Simulation summary

[rev-vdW-DF2//r2SCAN+rVV10] dimerized Si(100)-(2×1) surface saturated with one H atom per dimer atom, (cyclopentadienyl)tris(dimethylamido)hafnium adsorbed, 1.18 nm² cell (remark: not checked against measurements): non-dissociative adsorption energy (negative if bound) = -0.64 eV
[r2SCAN] amorphous In-Ga-Zn-O (In:Ga:Zn = 2:1:1), Ga atom (neighbours O at 1.87, 1.92, 1.96 and 2.07 Å; nearest metal Zn at 2.94 Å; 1.86 Å from the defect) with the most spin in its sphere at an O vacancy (charge +1; the missing O was bonded to 1 In, 2 Ga and 1 Zn; nearest metals Ga at 1.8 Å, Ga at 1.9 Å, In at 2.2 Å, Zn at 2.2 Å and In at 3.7 Å) (remark: not checked against measurements; a learned potential made the glass; this method's Ga and In couplings were 30 to 70% too small in two measured radicals; the isotropic part lacks core polarization; this form is never the stable one in HSE06): Fermi contact term of the ⁶⁹Ga nucleus = 617 MHz, smallest-magnitude principal value of the ⁶⁹Ga hyperfine tensor = 582 MHz, principal ⁶⁹Ga hyperfine coupling constant of intermediate magnitude = 585 MHz, ⁶⁹Ga hyperfine principal value (largest in magnitude) = 684 MHz
[r2SCAN+rVV10] MeCHO adsorbed on Ru(0001), with a quarter layer of O in hcp hollows (2×2), coverage 0.99 per nm², intact: net Bader charge of the adsorbate = 0.02 e, ΔΦ_ads = -1.27 eV
[r2SCAN+rVV10] non-crystalline SiO2 with 4.1 surface OH groups per square nanometer, reaction O-[C2H6ClSi]* + MoO2Cl2 → O-MoOCl2(O[C2H6ClSi])* at a full inhibitor layer of dichlorodimethylsilane (bound by SiMe2Cl2 + H* → SiC2H6Cl* + HCl; 2.8 per nm²), 1.45 nm² cell (remark: not checked against measurements; one patch of a glass that a learned potential made; the slab has a lower form): TS energy relative to separated reactants = 1.12 eV, activation energy from the adsorbed state = 1.57 eV, reaction energy to the adsorbed products, relative to the separated reactants = -0.35 eV